DFT results

Within r²SCAN, Na3LiBe2F8 (C2/m) is found to have an enthalpy of formation of -3.3 eV atom⁻¹.

Cu$_{4}$Ga$_{3}$AlSe$_{8}$ (P$\bar{4}$, no. 81) was studied in r²SCAN, where its enthalpy of formation equals -0.6 eV atom⁻¹.